First-principles data

According to transition-state theory on r²SCAN+rVV10, one Cl2 molecule in glassy GeS<sub>2</sub> (remark: not checked against measurements; a learned potential made the glass; may hold only below about 10^3 Pa; for the intact gas, which may also react with the glass; uncertain by an order of magnitude or more; a real film may be far more permeable; in some cells the gas reacts beyond the saddle, or the barrier is only a lower bound for its path, or one of the path's saddles is unconfirmed, so the barrier may be too low) has a base-10 logarithm of the dilute-gas permeability P in mol/(m s Pa) at 25 °C, median across 5 cells of -26.6.